When WCrN (space group #129) is calculated with r2SCAN (remark: without LO-TO splitting), the highest zone-center phonon is 578 cm-1.

When InGa5Sb6 (space group #146) (under biaxial strain of +1% in the (0001) plane) is calculated with r2SCAN (remark: without LO-TO splitting), the highest zone-center phonon is 214 cm-1.

We ran PBEsol on potassium peroxydicarbonate (space group #167) (remark: without LO-TO splitting) and found that its highest zone-center phonon is 1441 cm-1.

When MgSc2Pd3 (space group #123) (under an applied pressure of 5 GPa) is calculated with r2SCAN (remark: without LO-TO splitting), the highest zone-center phonon is 303 cm-1.

We ran PBEsol+U on ScLiO2 (space group P63/mmc) (remark: without LO-TO splitting) and found that its highest zone-center phonon is 915 cm-1.

When SnSi3 (space group #164) (lattice parameters set to GeSi3 values) is calculated with r2SCAN (remark: without LO-TO splitting), the highest zone-center phonon is 543 cm-1.

When Ni3InSn2 (space group #191) (under biaxial strain of -1.5% in the (0001) plane) is calculated with SG4 (remark: without LO-TO splitting), the highest zone-center phonon is 274 cm-1.

We ran PBEsol on Ti6GaC (space group R-3) (remark: without LO-TO splitting) and found that its highest zone-center phonon is 660 cm-1.